First-principles data

compound, symmetry, theory, result
tetragonal InAlSb₂, No. 115, DFT (PBE), mean atomic volume 33.4 A^3/atom
Cd5HgS2Se4, P3m1, PET-OMat-S (machine-learned potential), c44 13.90 GPa; Poisson's ratio (Hill) 0.350; v_L (polycrystal) 3.492 km s⁻¹; shear sound speed (polycrystalline) 1.677 km s⁻¹; Debye temperature Θ_D from the average sound velocity 183.1 K